Calculated properties

compound	case	functional	remark	result
gaseous SOCl2	name: thionyl chloride	r²SCAN-D4//ωB97X-D3(BJ)	not checked against measurements	ionization energy without geometry relaxation 10.94 eV; IE_ad 10.54 eV; vertical electron affinity 0.53 eV; vertical detachment energy (VDE) of the anion 4.16 eV
In–O bond cleavage in the In silicate cluster model [In(OH)3-OSi(OH)3]⁻ by HF2⁻ in aqueous solution	3 further explicit waters, etchant at 1 mol/L, a path on which the metal first binds the new group	PBE0-D3(BJ)/SMD//B3LYP-D4	this method missed its lab check; the change with temperature is unreliable; continuum solvation is poor at so high a charge; the metal has fewer neighbors than in many solids, so may react far more easily than its film; the metal may hold too few waters; ωB97M-V's barriers on metals are below measured ones; forms with a further bridge, which can be much lower, were left out	common logarithm of the transition-state theory (TST) rate per bond per second in 1 molar etchant at 80 °C 9.6